HSE06 ΔSCF on r²SCAN geometries gives an O atom (neighbours Zn at 1.94 Å (which has 4 O), Zn at 2.00 Å (5 O), Zn at 2.03 Å (5 O), In at 2.29 Å (6 O); 3.51 Å from the defect) at an O vacancy holding one H (charge -1; as H on metal; the missing O was bonded to 1 In, 1 Ga and 1 Zn; nearest metals Ga at 1.8 Å, Zn at 2.1 Å, In at 2.6 Å, Zn at 2.7 Å and Zn at 3.3 Å) in amorphous InGaZnO4 (remark: not checked against measurements; a learned potential made the glass; it may ionize in a larger cell; metals trap two of the electrons, and in HSE06 such forms are almost never as stable as charge +1; includes a lasting rearrangement of the glass; without the cell's charged background, about 0.2 eV higher per unit of positive charge) an O 1s XPS binding energy shift vs. the mean over O atoms in the defect-free film of -1.33 eV.
r²SCAN ΔSCF on r²SCAN+rVV10 geometries predicts that an O atom (bonded to Ru, and to Si of the surface) of intact adsorbed RuO4 on dried amorphous SiO2, with strained, exposed Si and 1.4 free OH per nm² (coverage 0.69 per nm²) (remark: not checked against measurements; one small patch, and a learned potential made the glass; the surface is metastable, as it has a lower form; less sure, as electrons probably drifted into a level that the hole pulls down) has an O 1s binding energy minus that of O bonded to Ru in gaseous RuO₄ of -0.79 eV and an electronic relaxation part of the oxygen 1s XPS shift, referenced to O attached to Ru in RuO₄ vapour of -1.09 eV.